crystal; method; calculated E_gap [eV]
alpha-lithium boron nitride; r²SCAN; 4.03